r²SCAN predicts that NiW2P3 in C2/m has a formation energy of -0.43 eV/atom. r²SCAN gives BaGd2CuO5 in Pnma an elongation of the equilibrium shape of 1.08, a flatness of the equilibrium shape of 1.08, a share of the equilibrium shape on its main form of face of 26 %, a mean surface energy of the equilibrium shape of 1.12 J/m², a formation energy of a 5 nm particle of -2.785 eV per atom and a sphericity of the equilibrium shape of 0.95. r2SCAN+U gives a neutral vanadium monovacancy in V6Ni5Li7O24 in P-1 a change of the net moment by a vacancy of -1 μB. r²SCAN predicts that TiIrZn in P-3m1 has a formation energy of -0.71 eV/atom.